Simulation summary

TlGaSeTe (P4mm) | SCAN | density of states N(E) averaged over approximately EF ± 0.2 eV 0.357 states/eV per atom | average Fermi velocity 7.134 10⁵ m/s
Nb6CN2 (P-3m1), -2% biaxial strain in the (0001) plane | PBE (remark: doubtful: the average over energy may be far from the value at the Fermi level itself, and can even change the other way) | density of states N(E) averaged over approximately EF ± 0.2 eV 0.447 states/eV per atom
NiCuSrAs2 (I-4m2), +1.5% biaxial strain in the (110) plane | PBEsol | density of states N(E) averaged over approximately EF ± 0.2 eV 0.410 states/eV per atom | ΔE vs. the undeformed cell 2.313 meV atom⁻¹ | avg. in-plane stress (+ = tension) 1.469 GPa
Fe4ScY (F-43m), -1.5% biaxial strain in the (001) plane | PBE | density of states N(E) averaged over approximately EF ± 0.2 eV 0.842 states/eV per atom | spin polarisation of the electronic states near the Fermi level 10.02 % | maximum site-projected spin moment 1.780 μB
Sr2CuCoO6 (P4/mmm), -1% uniaxial strain along [100] | PBEsol | density of states N(E) averaged over approximately EF ± 0.2 eV 0.656 states/eV per atom | spin polarisation of the electronic states near the Fermi level -62.27 % | maximum site-projected spin moment 1.846 μB | ΔE vs. the undeformed cell 0.612 meV atom⁻¹ | σ_uniaxial (tensile > 0) -1.700 GPa
Ga2Li2SSe3 (P3m1) | PBE+D3(BJ) | density of states N(E) averaged over approximately EF ± 0.2 eV 0.123 states/eV per atom
HgS (P3_121), at 1 GPa | LDA | density of states N(E) averaged over approximately EF ± 0.2 eV 0.391 states/eV per atom
VTiGe2 (Pmm2), +1.5% shear strain between [001] and [010] | revPBE | density of states N(E) averaged over approximately EF ± 0.2 eV 0.666 states/eV per atom | average Fermi velocity 3.932 10⁵ m/s
Zr6CuZn (Pm-3) | PBE | density of states N(E) averaged over approximately EF ± 0.2 eV 1.083 states/eV per atom
CuAu2Co (C2/m), +4.5% shear strain between [100] and [010] | PBEsol | density of states N(E) averaged over approximately EF ± 0.2 eV 1.012 states/eV per atom | average Fermi velocity 2.632 10⁵ m/s | spin polarisation of the electronic states near the Fermi level -72.30 % | maximum site-projected spin moment 1.724 μB | ΔE vs. the undeformed cell 4.210 meV atom⁻¹ | τ 2.035 GPa
hexagonal close-packed Rh, at 6 GPa | r²SCAN | density of states N(E) averaged over approximately EF ± 0.2 eV 1.578 states/eV per atom | average Fermi velocity 4.011 10⁵ m/s
AlCuTi2 (Pmmm) | PBE | density of states N(E) averaged over approximately EF ± 0.2 eV 1.014 states/eV per atom | Hill-averaged shear modulus GH 53.27 GPa | Hill-averaged Young's modulus 138.8 GPa | free-carrier plasma energy averaged over all directions 4.532 eV | orientationally averaged ρλ figure of merit 9.076 10⁻¹⁶ Ω m² | ν_VRH 0.303